LDA run on (11-20) CdZn2S2Se surface [R3m], film 3.9 angstroms in thickness finished: electron affinity (EA) = 3.84 eV
GGA-PBEsol run on Cr6GaGe [Pm-3], Sn substituting for Ga, 1 in 4 finished: substitution energy E_sub = 1.36 eV
r²SCAN+rVV10 run on (110) CaLaCuTe3 surface [P21/m], film 7.7 angstroms in thickness finished: surface formation energy = 0.58 J/m2
r²SCAN run on WNi2 [P6/mmm], V_W⁰ center, periodic cell with 36 atoms finished: mean radial shift ⟨Δr⟩ of the defect's first neighbours (negative if inward) = -0.039 angstrom, max. displacement of host atoms = 0.155 angstrom
GGA-PBEsol run on Ca3Zn8In3 [C2/m], Si substituting for In (8-fold site), 1 in 6 finished: density of states within about 0.4 eV of the Fermi energy = 0.385 states/eV per atom
r²SCAN run on NiTi [P31m] finished: density of states within about 0.4 eV of the Fermi energy = 0.898 states/eV per atom, spin polarisation near the Fermi level = 24.70 %, largest atomic spin magnetic moment = 0.413 μ_B
HSE run on Y4AgAl3, film, in (110) orientation,, t ≈ 10 Å, outermost Al atoms replaced with Cd finished: electron work function = 3.56 eV
GGA-PBEsol run on KNaRu2O6 [C2/c], Li substituting for Na, 16.7% Li (remark: not the ground state) finished: cell spin magnetic moment = 12 μ_B, largest atomic spin magnetic moment = 0.453 μ_B
vdW-DF-C09 run on Au3In2Sb2 [P-1] finished: density of states within about 0.4 eV of the Fermi energy = 0.368 states/eV per atom
r²SCAN run on (010) AgHg2InS4 surface [Cm], film 4.1 angstroms in thickness finished: IP = 6.06 eV
HSE run on Cd2Ge2As3P [C2] finished: onset energy of strong light absorption (abs. coeff. 10/μm) = 1.998 eV, 589 nm reflectivity = 42.25 %, index of refraction at 589 nm = 4.565, extinction coefficient at 589 nm = 0.805, index of refraction at 193 nm = 1.617, extinction coefficient at 193 nm = 2.538
HSE run on CsPbBr3 [R-3c], Ga_Pb center, sublattice concentration 1/6 (remark: doubtful: it includes the strain energy of another functional's geometry) finished: substitution energy E_sub = 1.39 eV
GGA-PBEsol run on (100) CaPtH4 surface [Immm], film 9.6 angstroms in thickness finished: surface formation energy = 0.64 J/m2
r²SCAN+rVV10 run on Pb2Bi2Se5 [P-3m1] finished: a-axis length = 4.227 angstrom, lattice parameter c = 16.88 angstrom; vs lab value: a = 4.22, c = 16.42 Å (Pb2Bi2Se5 type)
PET-OMat-S (machine-learned potential) run on Mn2Fe3Al4 [P-3m1], (10-10) surface, 14.1 Å film finished: surface formation energy = 2.00 J/m2
r²SCAN+SOC run on Pd2AgZn6 [P-62m], (10-10) surface, 12.8 Å film finished: electron work function = 4.63 eV